{"compound": "tetragonal lanthanum platinum silicide LaPtSi", "space_group": "I41md", "system": "(001)-plane biaxial strain: -1.5%", "method": "DFT-PBEsol", "atomic volume [A^3/atom]": 21.3}
{"compound": "monoclinic PbCO2Cl", "space_group": "C2/m", "system": "+2% (010) biaxial strain, out-of-plane dimension fixed", "method": "SOGGA", "theoretical Eg (direct) [eV]": 3.020}
{"compound": "orthorhombic NaNO3", "space_group": "Pmmn", "method": "DFT (LDA)", "theoretical Eg (direct) [eV]": 3.110}
{"compound": "cubic intermetallic HfZrRe4", "space_group": "F-43m", "method": "AM05", "density of states within about 0.2 eV of the Fermi energy [states/eV per atom]": 1.072}
{"compound": "tetragonal barium ruthenium antimonide BaRuSb", "space_group": "P4/nmm", "method": "mBEEF", "formation enthalpy [eV/atom]": -0.58}
{"compound": "cubic intermetallic Ta2NbRe", "space_group": "Fm-3m", "method": "hybrid DFT (HSE06)", "remark": "doubtful: it includes the strain energy of another functional's geometry", "formation enthalpy [eV/atom]": -0.32}
{"compound": "rhombohedral mercury gallium bismuth telluride HgGa4Bi4Te", "space_group": "R3m", "method": "PET-OMat-S (machine-learned potential)", "atomic volume [A^3/atom]": 34.5}
{"compound": "La3AlO", "space_group": "Pm-3m", "system": "+3.38% shear strain between [110] and [001]", "method": "DFT-PBEsol", "density of states within about 0.2 eV of the Fermi energy [states/eV per atom]": 0.628, "strain energy [meV/atom]": 2.794, "shearing stress [GPa]": 1.146}
{"compound": "trigonal Sc3AsS2", "space_group": "P-3m1", "method": "DFT (r2SCAN)", "ρab (phonon-limited, 300 K) [μΩ·cm]": 28.85, "phonon contribution to the c-axis resistivity at 300 K [μΩ·cm]": 30.75, "electron-phonon coupling strength λ": 0.508, "electronic mean free path at T = 300 K [nm]": 4.680}
{"compound": "orthorhombic Pb5Se4Te", "space_group": "Immm", "method": "SCAN+rVV10", "remark": "doubtful: it includes the strain energy of another functional's geometry", "formation enthalpy [eV/atom]": -0.51}
{"compound": "monoclinic scandium hafnium niobium phosphide Sc3HfNb2P6", "space_group": "C2/m", "method": "DFT-PBEsol", "atomic volume [A^3/atom]": 17.0}
{"compound": "LiAlS2", "space_group": "I-42d", "method": "DFT (r2SCAN)", "electron effective mass m* [m0]": 0.43}
{"compound": "cristobalite-type PNO", "space_group": "I212121", "system": "+0.8% [100] uniaxial strain", "method": "DFT (r2SCAN)", "strain energy [meV/atom]": 0.241, "tension-positive uniaxial stress [GPa]": 0.796}
{"compound": "Cs2PuCl6", "space_group": "P-3m1", "system": "+2.4% biaxial strain in the (11-20) plane, other dimensions held", "method": "DFT (r2SCAN)", "maximum local spin moment [μB]": 3.854, "strain energy [meV/atom]": 3.447, "mean in-plane stress (negative in compression) [GPa]": 0.640}
{"compound": "Mg2PtRhCu4", "space_group": "I4/mmm", "method": "HSEsol", "atomic volume [A^3/atom]": 13.2}
{"compound": "Mg2LaCu2", "space_group": "I4/mmm", "system": "on the lattice of Mg2LaPt2", "method": "DFT-PBEsol", "intrinsic resistivity at 300 K [μΩ·cm]": 15.3}
{"compound": "AlB2-type ZrB2", "system": "+4.5% shear, axes [0001] and [1-100]", "method": "DFT (r2SCAN)", "minimum optical phonon frequency ω_min at the Γ point (imaginary modes negative) [cm-1]": 416.7, "electron-phonon coupling strength λ": 0.128, "electronic mean free path at T = 300 K [nm]": 45.59}
{"compound": "tetragonal intermetallic TaNb7Mo4", "space_group": "I4/mmm", "method": "HSE03", "atomic volume [A^3/atom]": 16.9}
{"compound": "Pd5Ag3", "space_group": "Cmmm", "system": "+1.6% uniaxial strain along [010]", "method": "DFT (r2SCAN)", "remark": "without LO-TO splitting", "highest-frequency Γ mode without LO–TO splitting [cm-1]": 201}
{"compound": "rhombohedral potassium rhodium selenide KRhSe2", "space_group": "R3m", "method": "PBEsol+DMFT", "largest long-lived d-shell local moment in the paramagnetic state [μB]": 0.028, "largest instantaneous d-electron local moment [μB]": 1.166}
{"compound": "MgCdZn2S4", "space_group": "P-42m", "system": "-1% biaxial strain in the (001) plane", "method": "mBEEF", "atomic volume [A^3/atom]": 21.6}
{"compound": "tetragonal intermetallic Mg3Ir2Ag", "space_group": "P4/mmm", "method": "PBEsol+SOC", "density of states within about 0.2 eV of the Fermi energy [states/eV per atom]": 0.419}
{"compound": "La2Pt2Hg", "space_group": "Immm", "method": "hybrid DFT (HSE06)", "minimum optical phonon frequency ω_min at the Γ point (imaginary modes negative) [cm-1]": 57.42}
{"compound": "rhombohedral HgSnAsSb", "space_group": "R3m", "method": "DFT (r2SCAN)", "density of states within about 0.2 eV of the Fermi energy [states/eV per atom]": 0.080}
{"compound": "tetragonal intermetallic Ti3Cu4", "space_group": "I4/mmm", "system": "-0.5% [001] uniaxial strain", "method": "DFT (r2SCAN)", "magnetic moment [μB per atom]": 0.06}
{"compound": "orthorhombic MoSSe", "space_group": "Pnma", "method": "GFN1-xTB (tight binding)", "remark": "doubtful: it relaxed to a cell whose proportions differ from the given one's by over 8%", "density of states within about 0.4 eV of the Fermi energy [states/eV per atom]": 0.524}
{"compound": "LuSbI6", "space_group": "C2", "system": "+1% biaxial strain in the (001) plane", "method": "optB88-vdW", "atomic volume [A^3/atom]": 43.5}
{"compound": "CaPd3B", "space_group": "P4mm", "system": "+3% shear strain between [001] and [110]", "method": "DFT (r2SCAN)", "avg. NN distance rNN [Å]": 2.263, "minimum first-shell distance around Ca [Å]": 2.874, "longest center-to-vertex distance in the Ca coordination polyhedron [Å]": 3.337}
{"compound": "monoclinic hafnium indium nitride Hf2InN2", "space_group": "P2/m", "method": "rVV10", "formation enthalpy [eV/atom]": -1.05}
{"compound": "CaN2", "space_group": "I4/mmm", "system": "on the lattice of SrN2", "method": "vdW-DF-C09", "density of states within about 0.2 eV of the Fermi energy [states/eV per atom]": 0.532, "mean Fermi velocity ⟨vF⟩ [10⁵ m/s]": 4.671, "orientationally averaged unscreened plasma frequency [eV]": 4.754, "in-plane Drude plasma frequency [eV]": 3.922, "unscreened plasma frequency along c [eV]": 6.087, "direction-averaged ρλ [10⁻¹⁶ Ω m²]": 11.37}
{"compound": "monoclinic Cu4Hg2SiGeS8", "space_group": "Pm", "system": "+1% [100] uniaxial strain", "method": "DFT-PBEsol", "atomic volume [A^3/atom]": 19.2}
{"compound": "monoclinic iron nickel boride Fe2NiB2", "space_group": "P2/m", "method": "DFT (r2SCAN)", "density of states within about 0.4 eV of the Fermi energy [states/eV per atom]": 0.680, "spin polarization around the Fermi energy [%]": -42.41, "maximum local spin moment [μB]": 2.385}